DFT results

[PBEsol] w-AlN, Pt_i center, uncharged: dNN(Pt–N) = 1.98 angstrom, radial force constant of the shortest Pt–N pair = 18.6 eV/Å², Pt–N distance to the 2nd nearest N atom = 2.09 angstrom, bond-stretching force constant between platinum and its 2nd closest nitrogen atom = 11.7 eV/Å², dNN(Pt–Al) = 2.21 angstrom, radial force constant of the shortest Pt–Al pair = 15.8 eV/Å²